Compound, Case, Method, Remark, Result
atomic H on the Si-terminated TaSi2(10-12) surface, "1.0 H atoms/nm², most stable site", rev-vdW-DF2, this method missed its lab check on pure metals, ΔE_ads for ½ H2(g) + * → H* (negative if exothermic) -0.34 eV
SiHCl adsorbed on W(110), -, RPBE//rev-vdW-DF2, "the same calculation in rev-vdW-DF2 missed its lab check; some starts fell apart, so it may be short-lived", "energy of formation from SiH4(g), HCl(g) and H2(g) -2.32 eV"
1L-MoS2 after S → F exchange of 2.9 S per nm², "reaction S(surface) + 1/2 F2(g) → F(surface) + 1/2 S2(g), 1.40 nm² cell", r2SCAN+rVV10, not checked against measurements, ΔEr averaged over coverage from 0 to this value -0.02 eV
H/Al(100) with 25.1 H atoms nm⁻² adsorbed on the originally clean surface, "reaction H(g) → H(surface), 1.27 nm² cell", RPBE//r2SCAN+rVV10, "r2SCAN+rVV10 missed its lab check; a rebuilt layer, which a real surface needn't reach", ΔEr averaged over coverage from 0 to this value -2.13 eV
interstitial H in amorphous In-Zn oxide (In:Zn = 1:2), "charge -1, with H bonded to Zn at 1.75 Å, In at 2.02 Å, In at 2.11 Å, and 2.53 Å from the nearest O", r2SCAN, a learned potential made the glass; this method's wavenumbers just missed their lab check, top harmonic frequency among the H vibrations 1260 cm⁻¹; net Bader charge of H -0.50 e
"TiO2:Ga (rutile, 2 Ga_Ti + 1 V_O in 8 f.u.)", "lowest arrangement found, (101) film clamped to the lattice of IrO2, space group P1, the ideal rutile cell's axes", LDA, the same calculation in PBEsol on the r2SCAN+rVV10 structure missed its lab check; for one orientation of the dopants, high-frequency dielectric constant along a 6.29; bb component of the electronic dielectric tensor 6.07; high-frequency dielectric constant along c 7.04
a free-standing (101) film of 8 cation layers cut from polar orthorhombic (Pca21) HfO2, "polar axis c, at +3% biaxial strain, bare", r2SCAN+rVV10, this method missed its lab check; it may have no barrier to the lower form; only metastable, bulk-referenced out-of-plane strain between cation planes 7 and 8 (labeled from the face with positive bound polarization charge) -7.8 %
gas-phase ion-pair formation e⁻ + Ir(EtCp)(CO)2 → Ir(CO)2⁻ + EtCp⁺ + e⁻, -, ωB97M-V//ωB97X-D3(BJ), not checked against measurements; far from the other functionals; a ground state's spin is unsure, thermodynamic threshold (T = 0 K) 10.35 eV
an isolated pair of neutral F and Ca atoms, "lowest electronic state found, relative to the separate atoms", scalar-relativistic CCSD(T), not checked against measurements, pair interaction energy at an interatomic distance of 0.9 Å 50.57 eV; pair interaction energy at an interatomic distance of 1 Å 31.42 eV; pair interaction energy at an interatomic distance of 1.1 Å 19.43 eV; pair interaction energy at an interatomic distance of 1.2 Å 11.16 eV; pair interaction energy at an interatomic distance of 1.3 Å 5.234 eV; pair interaction energy at an interatomic distance of 1.4 Å 1.077 eV
the reaction Mo((CH3)3CN)2Cl2* + SiH3* → Mo((CH3)3CN)2Cl* + SiH3Cl* on Mo(110), -, optB88-vdW//rev-vdW-DF2, this method puts whole depositions too far uphill, energy of reaction with all species adsorbed separately 0.91 eV
clean (111) surface of iridium, "O atom (bonded to N, and to Ir of the surface) of intact adsorbed N2O, coverage 0.98 per nm²", r2SCAN on r2SCAN+rVV10 geometries, "at best metastable, as a reacted form is lower", "initial-state Bader charge of O (no core hole) -0.55 e; Bader charge on O in the core-hole state, including the charge of the hole -0.42 e; increase in the adsorbate's Bader electron population with the core hole (an overestimate of the charge transfer) 0.81"
"single V adatom on freestanding graphene with a divacancy passivated by 4 H atoms, one per edge atom", -, r2SCAN+rVV10, not checked against measurements; assumes that the spin changes freely; leaving the opening costs more, barrier to cross the sheet from its landing position 0.84 eV